DFT results

| Formula | Space group | Functional | Phonon contribution to the resistivity at room temperature along the best-conducting axis [μΩ cm] | Maximum-to-minimum directional resistivity ratio | Phonon contribution to the electrical resistivity at 77 K (Ziman formula) [μΩ cm] | Phonon-limited TCR at room temperature [% per K] | Drude relaxation time at room temperature [fs] | Plasma frequency (PBEsol) [eV] |
|---|---|---|---|---|---|---|---|---|
| tetragonal B2 K1 Rh2 | No. 139 | PBEsol | 14.73 | 11.15 | 2.45 | 0.42 | 15.4 | 3.87 |